Simulation summary

Crystal	System	Method	Remark	Arrhenius activation energy of the reaction from the adsorbed state at 250 °C [eV]	log10 of the surface reaction rate constant relative to the adsorbed state, k in s⁻¹, T = 250 °C	log10(k_rev/s⁻¹) at 250 °C	log10 of the reactive sticking probability at 250 °C
amorphous HfO2 with no terminating surface groups	reaction [C6H5N]H* + Hf(NMe2)4 → [C6H5N]Hf(NMe2)3* + HNMe2 (Hf(NMe2)4 = tetrakis(dimethylamido)hafnium) at a full inhibitor layer of aniline (bound by aniline → C6H6N* + H*; 1.7 per nm²), 1.19 nm² cell, gas at 10 Pa	transition-state theory on ωB97M-V//r²SCAN+rVV10	not checked against measurements; one patch of a glass that a learned potential made; with estimated vibrations	2.18	-7.9	3.4	-13.0